Computed values

We ran r²SCAN+rVV10 on non-crystalline N-Si (42.9 at.% Si, balance N) (remark: a learned potential made the glass) and found that its harmonic heat capacity at 100 K is 0.148 J/g·K, its harmonic heat capacity at 150 K is 0.297 J/g·K, its harmonic heat capacity at 200 K is 0.440 J/g·K, its harmonic heat capacity at 250 K is 0.567 J/g·K, its harmonic heat capacity at 300 K is 0.677 J/g·K and its harmonic heat capacity at 400 K is 0.842 J/g·K.

We ran DFT (r2SCAN) on non-crystalline La0.62Al0.38OxNy (N/(N+O) = 0.14) (remark: a learned potential made the glass) and found that its ε(0) is 21.942.

When non-crystalline Sn0.52Zn0.28Ge0.2O1.72 is calculated with r²SCAN+rVV10 (remark: a learned potential made the glass), the material density is 5.96 g cm⁻³.

We ran r²SCAN+rVV10 on non-crystalline Y0.54Si0.27Ti0.12Hf0.07O1.73 (remark: a learned potential made the glass) and found that its ε_∞ is 3.66 and its static permittivity ε_s is 15.1.